Calculated properties

[r²SCAN] Cs₂O₁₂TiW₃ (R3̄m): formation enthalpy = -2.56 eV/atom
[r2SCAN+rVV10] MgTe (R-3m): B/G ratio = 2.28, P-wave velocity VP = 2.89 km s⁻¹, transverse speed of sound = 1.52 km s⁻¹, Debye-averaged speed of sound = 1.70 km s⁻¹, θD = 157 K, minimal lattice thermal conductivity (k_min) = 0.32 W/(m·K)
[r²SCAN] AlFe₂Ge (P4/mmm): g(EF) = 0.73 per eV per atom
[HSE06] CsBiBe2Br8 (R-3): calculated smallest direct band-gap energy Eg,dir = 3.80 eV, calculated Eg (with SOC) = 2.52 eV, calculated minimum direct band gap with spin-orbit coupling = 2.52 eV
[r²SCAN] ZnGa8Al6 (P-3): absolute value of the nuclear quadrupole coupling constant of aluminum = 3.54 MHz, position of the highest-frequency peak in the aluminum NQR spectrum = 1.06 MHz
[r2SCAN+rVV10] antimony(III) phosphate (P2₁/m): ⟨V_Bader⟩(Sb) = 18.2 Å3, ⟨V_Bader⟩(P) = 2.8 Å3, ⟨V_Bader⟩(O) = 14.9 Å3
[r²SCAN] P₅TeY₆ (C2/m): average interband ε₂ between 800 and 2500 nm = 0.25
[r²SCAN] Al₅TaTi₄ (P4/mmm): unscreened free-carrier plasma energy ħω_p = 4.63 eV, lowest bare plasma energy over all polarisations = 3.95 eV, lowest plasmon energy = 17.36 eV, Q_LSP (−ε′/ε″) at 633 nm = 0.01, total solar absorptance of an opaque surface = 42 %, visible transmittance T_vis at a film thickness of 10 nm = 27 %
[r²SCAN] AlAu₃Y₂ (Fmmm): imaginary part of the interband dielectric function at 3 eV = 6.4, imaginary part of the interband dielectric function at 5 eV = 7.4
[r2SCAN+rVV10] GeNb₄Te₄ (Pbam): V/N = 26.6 Å^3/atom
[r2SCAN+U] Ca₂F₈SrV (P2/m): absolute value of the nuclear quadrupole coupling constant of calcium = 1.82 MHz, position of the highest-frequency peak in the calcium NQR spectrum = 0.376 MHz, electric field gradient Vzz at V = -1.64 ×10²¹ V/m², quadrupole asymmetry parameter for vanadium = 0.26, absolute value of the nuclear quadrupole coupling constant of vanadium = 2.06 MHz, position of the highest-frequency peak in the vanadium NQR spectrum = 0.438 MHz
[r²SCAN] FeNi (C2/m): Fermi-level DOS projected onto Fe 3d orbitals (per eV per Fe atom) = 0.37, Fermi-level DOS projected onto Ni 3d orbitals (per eV per Ni atom) = 0.68
[r²SCAN] La3O4Br (Cmcm): E(VB) − E(VB−1) = 0.00 eV
[r²SCAN] Ag₂Au₆Pd₃ (C2/m): spectral reflectance R(λ) at 450 nm = 51 %, spectral reflectance R(λ) at 550 nm = 56 %, spectral reflectance R(λ) at 633 nm = 61 %, spectral reflectance R(λ) at 650 nm = 61 %
[r²SCAN] RuRh2Pt2 (Immm): imaginary part of the interband dielectric function at 0.5 eV = 206, imaginary part of the interband dielectric function at 0.75 eV = 168, imaginary part of the interband dielectric function at 1 eV = 93, imaginary part of the interband dielectric function at 1.25 eV = 61, imaginary part of the interband dielectric function at 1.5 eV = 44, imaginary part of the interband dielectric function at 2 eV = 30
[r²SCAN] AuMg₅ (Cmcm): elastic stiffness C44 = 39.4 GPa, elastic stiffness C55 = 25.4 GPa, elastic stiffness C66 = 23.3 GPa